Simulation summary

Q: What does HSE06+D3(BJ) give for Sr3Bi2Se6 (R-3m) (-2.4% uniaxial strain along [1-100])?
A: The calculated electronic band gap is 1.33 eV.